## W (110), bare, reaction SiMe3(OMe) → C4H11OSi* + H* (by C-H scission; SiMe3(OMe) = methoxytrimethylsilane), 10 Pa gas pressure, 1.13 nm² cell
transition-state theory on rev-vdW-DF2//r2SCAN+rVV10 results
remark: this method missed its lab check on sticking probabilities
Arrhenius activation energy Ea with the adsorbed state as initial state, T = 250 °C: 0.24 eV
decadic logarithm of the rate coefficient in s⁻¹ for reaction out of the adsorbed state at 250 °C: 10.2
decadic logarithm of the reverse reaction rate constant, k in s⁻¹, at 250 °C: -0.2
log10 of the reaction probability per impingement at T = 250 °C: -0.8

## bare Mo(110) versus amorphous TiO2 with 4.1 OH per nm², initial uptake of MoO2Cl2 after the inhibitor butanal (100 Pa; a full layer wherever it stays), precursor at 10 Pa
transition-state theory on rev-vdW-DF2//r2SCAN+rVV10 (no better than guessing on published processes) results
remark: this method missed its lab check on sticking probabilities; first steps on ideal surfaces, not a film's selectivity; one patch of a glass that a learned potential made; the limits are for a further step that takes 1 s or no time; this approach missed its lab check on selectivity; uptake on Mo(110) is rough; uptake on TiO2 is rough
minimum log10 ratio of the uptake rate on Mo(110) to that on TiO2 at 550 °C: -10.9
maximum log10 ratio of uptake rates, Mo(110) over TiO2, at 550 °C (upper bound): -9.2

## H-terminated Si(001)-(2×1) except at the reaction site, reaction SiH2Cl* + H* → SiH2* + HCl(g) (elimination from an adsorbed fragment; the group's Cl leaves with the other site's H) at the two atoms of one dimer (Ge-SiH2Cl and Ge-H), A = 2.36 nm² per surface cell
rev-vdW-DF2//r2SCAN+rVV10 results
remark: not checked against measurements
E_rxn to the isolated products, best site sampled: 1.85 eV

## CuP10 [P-1]
optB88-vdW//rev-vdW-DF2 results
remark: not checked against measurements
harmonic Gibbs free energy of formation at 200 °C from solid Cu and black phosphorus: -0.053 eV/atom
harmonic Gibbs free energy of formation at 300 °C from solid Cu and black phosphorus: -0.052 eV/atom
harmonic Gibbs free energy of formation at 400 °C from solid Cu and black phosphorus: -0.051 eV/atom